Calculated properties

* ScHf6N (C2/c), dilute limit of Mn doping: DFT-PBEsol heat of solution of Mn on Sc's site 1.01 eV, heat of solution of Mn on Sc's site at saturation 1.38 eV, change of volume by one atom of Mn on Sc's site -8.0 Å³